compound	symmetry	system	method	remark	result
bare TiN(100)	-	reaction Ru(PhEt)(Et-chd) → Ru(PhEt)* + Et-chd* (Ru(PhEt)(Et-chd) = (1-ethyl-1,4-cyclohexadiene)(ethylbenzene)ruthenium) at a full inhibitor layer of bis(dimethylamino)dimethylsilane (bound by SiMe2(NMe2)2 → SiC4H12N* + C2H6N*; 1.1 per nm²), 1.78 nm² cell, gas at 10 Pa	transition-state theory on r2SCAN+rVV10	not checked against measurements; a spectator ligand has slipped on or left its metal; a structure isn't fully relaxed; from a constrained structure, not a true saddle; with estimated vibrations	log10 of the reverse rate constant in s⁻¹ (250 °C) -11.1; log10 of the reaction probability per collision (250 °C) -24.2
breakup of the free negative ion RhI₃⁻ into RhI₂ and I⁻ fragments	-	-	ωB97M-V//ωB97X-D3(BJ)	not checked against measurements; the double hybrid and the other functionals disagree; a ground state's spin is unsure	dissociation energy at 0 K 2.41 eV
SiF3 adsorbed on Ru/Si-terminated CsCl-type RuSi(110)	-	-	optB88-vdW//rev-vdW-DF2	the same calculation in rev-vdW-DF2 missed its lab check	formation energy (against HF(g), SiH4(g) and H2(g)) -5.01 eV
zinc-blende InP	F-43m	vacancy of In, charge -3, atom: P with 3 In at 2.53 Å, 2.2 Å from the defect	r2SCAN ΔSCF	such values missed their lab check, which had only other elements; one k-point can split like atoms by about 0.3 eV	core-level P 2p binding-energy shift (relative to the perfect crystal) -1.23 eV; initial-state part of the P 2p shift (relative to the perfect crystal) -1.19 eV; final-state (screening) part of the P 2p shift (relative to the perfect crystal) -0.04 eV
amorphous indium gallium zinc oxide with an atomic ratio of In:Ga:Zn = 1:2:1	-	O atom (bonded to 2 In and 1 Ga; 3.37 Å from the defect) at an O vacancy (charge +2; the missing O was bonded to 1 In and 2 Ga; nearest metals In at 1.8 Å, Ga at 1.9 Å, Ga at 2.2 Å, Ga at 3.5 Å and Zn at 3.7 Å)	HSE06 on r2SCAN geometries	such values missed their lab check; a learned potential made the glass; includes a lasting rearrangement of the glass	quadrupole coupling C_Q of ¹⁷O 5.19 MHz
disordered RuO2 layer on Ru(0001), with 3.8 OH per nm² (a model of ruthenium's native oxide)	-	reaction Ru(EtCp)2 → C14H17Ru* + H* (by C-H scission, on the surface's metal atoms; Ru(EtCp)2 = bis(ethylcyclopentadienyl)ruthenium) at a full inhibitor layer of (dimethylamino)trimethylsilane (bound by SiMe3(NMe2) + H* → SiC3H9* + C2H7N; 2.5 per nm²), less one molecule per cell,, 1.57 nm² cell	rev-vdW-DF2//r2SCAN+rVV10	not checked against measurements; from a constrained structure, not a true saddle; its electronic state is in doubt; one patch of a glass that a learned potential made	transition-state energy (relative to the separated reactants) 0.18 eV; activation barrier (from the adsorbed state) 0.94 eV; shift of the transition-state energy by the inhibitor (inhibited less uninhibited surface, each at its best site) -0.01 eV
Ti single atom + V_S(top) in free-standing 1T-HfS₂ monolayer	-	adsorbed state reached from the upper face, periodic substrate layer of 47 atoms	HSE06+rVV10 on r2SCAN+rVV10 geometries	-	highest filled level relative to the vacuum (on the atom's side) -4.79 eV; lowest empty level relative to the vacuum (on the atom's side) -4.43 eV
amorphous indium gallium zinc oxide with an atomic ratio of In:Ga:Zn = 1:1:4	-	O atom (bonded to 1 Ga and 3 Zn; 2.93 Å from the defect) at an O vacancy holding one H (charge +1; as H on metal; the missing O was bonded to 2 Ga and 1 Zn; nearest metals Zn at 1.9 Å, Ga at 1.9 Å, Ga at 1.9 Å, Ga at 3.2 Å and Ga at 3.4 Å)	DFT (r2SCAN)	such values missed their lab check; a learned potential made the glass	quadrupole coupling C_Q of ¹⁷O -3.14 MHz; field-gradient asymmetry η 0.26
fluorinated monoclinic HfO2(-111), with 18.3 F per nm²	-	reaction Hf(hfac)* + F* + Hhfac(g) → Hf(hfac)2* + HF(g) at a top Hf atom (originally bonded to already come out onto the surface, 6.3 Å from its site, and has 6 F), in a rebuilt form of the surface, 1.31 nm² cell	rev-vdW-DF2//r2SCAN+rVV10	not checked against measurements; crowded by its periodic images; the surface has many rebuilt forms, and lower ones may exist; the surface is metastable, as it has a lower form	reaction energy of the ligand's uptake -0.82 eV
2×1-reconstructed clean Ge(001)	-	reaction Te (adatom) + Ge (top layer) → Te (top layer) + Ge (adatom) (incorporation of an adatom), periodic surface cell, 2.56 nm²	r2SCAN+rVV10	not checked against measurements	incorporation energy (negative if favourable) -0.11 eV
gaseous TaCl4(SMe)	-	name: tetrachloro(methanethiolato)tantalum	ωB97M-V//ωB97X-D3(BJ)	-	S 3p share of the orbital emptied by vertical ionization 74 %; Cl 3p share of the orbital emptied by vertical ionization 11 %; Ta 5d share of the orbital emptied by vertical ionization 7 %; H 1s share of the orbital emptied by vertical ionization 4 %; root-mean-square radius of the orbital emptied by vertical ionization 1.8 Å
amorphous-phase Ga₂O₃	-	Ga atom (bonded to 5 O; 3.72 Å from the defect) at interstitial H (charge -1; as H on metal; nearest metals Ga at 1.5 Å, Ga at 2.9 Å, Ga at 2.9 Å, Ga at 3.0 Å and Ga at 3.0 Å)	DFT (r2SCAN)	such values missed their lab check; a learned potential made the glass; usually not the lowest form at this charge; includes a lasting rearrangement of the glass	quadrupole coupling C_Q of ⁷¹Ga 13.0 MHz; field-gradient asymmetry η 0.49
gallium zinc oxide (amorphous, 1 Ga per 2 Zn)	-	O atom (neighbours Ga at 1.85 Å (which has 4 O), Zn at 1.98 Å (4 O), Zn at 2.05 Å (3 O), Zn at 2.13 Å (3 O); 3.21 Å from the defect) at an O vacancy (charge +1; the missing O was bonded to 1 Ga and 3 Zn; nearest metals Zn at 2.0 Å, Zn at 2.1 Å, Zn at 2.3 Å, Zn at 3.0 Å and Ga at 3.0 Å)	HSE06 on r2SCAN geometries	a learned potential made the glass; this form is never the stable one in HSE06	net s spin on the atom (in its PAW sphere) 0.005 electrons; net p spin on the atom (in its PAW sphere) 0.060 electrons
amorphous HfO₂ film surface with an areal OH density of 6.7/nm²	-	reaction O-H* + Ru(tmm)(CO)3 → O-Ru(CO)3(tmm·H)* (Ru(tmm)(CO)3 = tricarbonyl(trimethylenemethane)ruthenium) at a full inhibitor layer of acetylacetone (enol) (bound by Hacac + OH* → C5H7O2* + H2O; 3.3 per nm²), simulation cell cross-section 1.19 nm²	optB88-vdW//r2SCAN+rVV10	not checked against measurements; a surface atom is drawn up, over an unknown barrier; one patch of a glass that a learned potential made	reaction energy (from the separated reactants to the adsorbed products) 1.50 eV
InGaZnO₄ (R3m) with [Si_In] = 7.7×10²⁰ cm⁻³ (6.25% of all In sites)	-	periodically doped crystal, Ga and Zn segregated by layer, neutral dopants, cell held at the pristine r2SCAN size and shape, no spin-orbit interaction	DFT (r2SCAN)	not checked against measurements	Fermi level above the conduction band edge 0.995 eV
BMe3 adsorbed on Ru(0001), with a full layer of H in fcc hollows	-	molecular adsorbate, areal density 0.99 nm⁻²	vdW-DF2	not checked against measurements	adsorption energy (negative if bound) -0.36 eV
O interstitial in amorphous Ga-Zn-O (Ga:Zn = 5:1)	-	site relaxing to a peroxide at q = 0, d(O–Ga) = 1.93, 1.95 Å on the first O and 2.02, 2.04 Å on the second, EF = E_CBM, μ_O = ½E(O₂)	DFT (r2SCAN)	a learned potential made the glass; not checked against measurements, and a related check on crystals missed; a single hole may be bound too weakly; one site in one model; includes a lasting rearrangement of the glass	formation energy (charge -1) -0.62 eV
the aqueous oxidation of the Si-H bond of Si(SiH3)2F-H (a cluster model of silicon) by peracetic acid	-	3 further explicit waters, etchant at 1 mol/L, multistep oxidation	r2SCAN-D4/SMD//B3LYP-D4	this method missed its lab check	Gibbs energy barrier at 25 °C (largest rise from the reactants or any minimum reached first) 40.8 kJ/mol; log10 of the Eyring rate per bond in s⁻¹ (25 °C, 1 mol/L of etchant) 5.6
β-Si₃N₄(0001) surface with 6.0 NH₂ and 6.0 NH groups per nm²	-	surface N atom (bonded to 2 H and Si, and to In of the adsorbate; donating an H bond to N; level with the adsorbate-free surface's top heavy atom) beside the adsorbed product of the step N-H* + InMe3 → N-InMe2* + CH4, surface coverage 0.67 nm⁻²	r2SCAN on r2SCAN+rVV10 geometries	the product may have lower forms	Bader charge of N (ground state) -1.59 e; Bader charge of N (with the core hole, counting its charge) -1.43 e
free-standing (112)-oriented anatase TiO₂ film (I41/amd, 6 cation layers thick)	-	surface oxygen replaced by fluorine (2 F per O), 1 O exchanged per side per 29 Å²	r2SCAN+rVV10	not checked against measurements; the k-mesh can miss a band edge	electron affinity (from the bulk band edge, mean of both faces) 6.24 eV
tantalum disilicide	P6₂22	copper interstitial migration	RPBE on r2SCAN geometries	not checked against measurements	migration barrier (along [100]) 1.44 eV; migration barrier (in all three dimensions) 1.74 eV; solution energy at the highest saddle (against bulk Cu) 4.04 eV
amorphous-phase InGaZnO₄	-	O atom (neighbours Ga at 1.91 Å (which has 5 O), Zn at 2.01 Å (4 O), In at 2.17 Å (5 O), In at 2.21 Å (5 O); 2.6 Å from the defect) at an O vacancy (charge +2; the missing O was bonded to 2 In, 1 Ga and 1 Zn; nearest metals In at 2.3 Å, Zn at 2.4 Å, In at 2.5 Å, Ga at 2.8 Å and Zn at 3.3 Å)	HSE06 ΔSCF on r2SCAN geometries	not checked against measurements; a learned potential made the glass; without the cell's charged background, about 0.2 eV higher per unit of positive charge	core-level O 1s binding-energy shift (relative to its element's mean in the defect-free film) 1.16 eV
vitreous Si₂N₂O	-	reaction Si-N + NH3 → Si-NH2 + H-N of one molecule with one Si-N bond, at one 1.87 Å bond picked for a low product, with the attacked Si bonded to 1 O and 3 N, and the leaving N to 3 Si at angles of 89° and 153° to the bond, in the product	r2SCAN+rVV10	a learned potential made the glass	Bader charge of the attacked Si 3.14 e; Bader charge of the leaving N -2.09 e; Bader charge of the molecule's N -1.61 e; Bader charge of the transferred H 0.52 e
Ag at the Σ13 (510)[001] symmetric tilt grain boundary in fcc Cu	-	one solute per 0.98 nm² of boundary area	DFT (PBEsol)	only its sign in r2SCAN was checked against measurements	Rice-Wang change in the work of separation per solute atom (negative if embrittling) (solute at its most stable site on either fracture surface) 0.08 eV
dissociation of an isolated VO₂Cl molecule into VOCl and O⁻ upon capture of a free electron	-	-	B2GP-PLYP-D3(BJ)//ωB97X-D3(BJ)	not checked against measurements	thermochemical threshold energy at 0 K 4.76 eV
gas-phase reaction YCl2(SH) → YCl2 + SH	-	-	ωB97M(2)//PBE0-D3(BJ)	not checked against measurements	bond dissociation enthalpy at 298 K 385.9 kJ/mol
Ga–Ta pair (neutral atoms, isolated)	-	head-on approach along the lowest potential curve found, at the stated c.m. energy	scalar-relativistic r2SCAN	not checked against measurements	distance of closest approach (at 300 eV) 0.878 Å; distance of closest approach (at 1000 eV) 0.658 Å; distance of closest approach (at 3000 eV) 0.4829 Å
gas-phase reaction SiCl3OCH3 → SiHCl3 + HCHO	-	-	PBE0-D3(BJ)	the same calculation in ωB97M-V missed its lab check on main-group barriers	activation enthalpy at 298 K (one step) 327.2 kJ/mol; activation entropy at 298 K and 1 bar (one step) -9 J/(mol K)
clean (110) surface of molybdenum	-	surface Mo atom (bonded to 10 Mo, and to 3 C of the adsorbate; 0.2 Å above the adsorbate-free surface's top heavy atom) beside intact adsorbed hexafluorobutadiene, surface coverage 0.89 nm⁻²	r2SCAN on r2SCAN+rVV10 geometries	at best metastable, as a reacted form is lower	Bader charge of Mo (ground state) 0.40 e; Bader charge of Mo (with the core hole, counting its charge) -0.07 e
α-cristobalite SiO₂(101) surface with 4.9 single silanol groups per nm²	-	Nb atom (bonded to 5 Cl, and to O of the surface) of intact adsorbed NbCl5, surface coverage 0.61 nm⁻²	r2SCAN ΔSCF on r2SCAN+rVV10 geometries	not checked against measurements; less sure for a transition metal in a compound	core-level Nb 3d5/2 binding-energy shift (relative to Nb bonded to 5 Cl in gaseous NbCl5) -0.78 eV; initial-state part of the Nb 3d5/2 shift (relative to Nb bonded to 5 Cl in gaseous NbCl5) -0.02 eV; final-state (screening) part of the Nb 3d5/2 shift (relative to Nb bonded to 5 Cl in gaseous NbCl5) -0.76 eV
reaction of gaseous TiBr₄ with 4 SiH₂Cl₂(g) to give solid TiSi₂, 2 SiBr₂(g) and 8 HCl(g)	-	-	CCSD(T) with measured sublimation enthalpies and rev-vdW-DF2's formation energy of the solid	-	reaction enthalpy at 298 K 8.37 eV
gaseous Al(CH2CHCH2)I2	-	-	ωB97X-D3(BJ)	-	dipole moment 2.65 D